Calculated properties

La6CoIrIn2 intermetallic in I4/mmm / r²SCAN / average atomic basin volume of lanthanum from Bader analysis 27.5 Å^3 / average atomic basin volume of cobalt from Bader analysis 20.7 Å^3 / average atomic basin volume of iridium from Bader analysis 29.7 Å^3 / average atomic basin volume of indium from Bader analysis 53.6 Å^3
PdRbAsS4 in I4/mcm / r²SCAN+rVV10 / average atomic basin volume of rubidium from Bader analysis 27.1 Å^3 / average atomic basin volume of palladium from Bader analysis 23.2 Å^3 / average atomic basin volume of arsenic from Bader analysis 14.6 Å^3 / average atomic basin volume of sulfur from Bader analysis 31.4 Å^3
Sc6OsZn5 intermetallic in Cmmm / r²SCAN / average atomic basin volume of scandium from Bader analysis 11.7 Å^3 / average atomic basin volume of osmium from Bader analysis 30.5 Å^3 / average atomic basin volume of zinc from Bader analysis 23.3 Å^3
ZnPSeS2 in C2/m / r²SCAN+rVV10 / average atomic basin volume of zinc from Bader analysis 11.7 Å^3 / average atomic basin volume of phosphorus from Bader analysis 12.0 Å^3 / average atomic basin volume of selenium from Bader analysis 28.4 Å^3 / average atomic basin volume of sulfur from Bader analysis 26.5 Å^3
Hf3Zr3FeTe2 in P-62m / r²SCAN / average atomic basin volume of hafnium from Bader analysis 18.1 Å^3 / average atomic basin volume of zirconium from Bader analysis 17.8 Å^3 / average atomic basin volume of iron from Bader analysis 21.4 Å^3 / average atomic basin volume of tellurium from Bader analysis 29.5 Å^3
lead manganese vanadium oxide Pb3Mn5V2O16 in P-3m1 / r²SCAN+U / average atomic basin volume of lead from Bader analysis 20.4 Å^3 / average atomic basin volume of manganese from Bader analysis 7.8 Å^3 / average atomic basin volume of vanadium from Bader analysis 7.3 Å^3 / average atomic basin volume of oxygen from Bader analysis 13.1 Å^3
strontium nickel arsenide SrNi3As2 in C2/m / r²SCAN / average atomic basin volume of strontium from Bader analysis 18.5 Å^3 / average atomic basin volume of nickel from Bader analysis 12.7 Å^3 / average atomic basin volume of arsenic from Bader analysis 21.5 Å^3
Mg3SrGeN4 in Cm / r²SCAN / average atomic basin volume of strontium from Bader analysis 16.9 Å^3 / average atomic basin volume of magnesium from Bader analysis 5.3 Å^3 / average atomic basin volume of germanium from Bader analysis 9.9 Å^3 / average atomic basin volume of nitrogen from Bader analysis 18.9 Å^3